Computed values

low-density a-InGaZnO<sub>4</sub> model with ρ = 5.53 g·cm⁻³, Zn atom (bonded to 4 O; 2.29 Å from the defect) at interstitial H (charge +1; as a hydroxyl; nearest metals Zn at 2.3 Å, Ga at 2.5 Å, In at 2.6 Å, Zn at 2.8 Å and In at 2.9 Å)
functional: r2SCAN
remark: not checked against measurements; a learned potential made the glass; without the cell's charged background, about 0.2 eV higher per unit of positive charge; with the core hole its sign may differ
Zn 1s BE shift (initial state only) vs. mean Zn BE of the defect-free film: 0.29 eV
initial-state Zn 1s core-level shift (CLS) from the same atom's binding energy in the pristine structure: 0.22 eV